DFT results

* tetragonal Sn2PbSrO6 (I-42m): DFT-PBE mean electron mass 0.44 m_e